Computed values

crystal  symmetry  system  method  mean Fermi velocity [×10⁵ m/s]
cubic Mg₃Ru₂  P4₁32  r2SCAN structure  PBEsol  2.76
B2 RuGa  Pm-3m  r2SCAN structure  PBEsol  6.57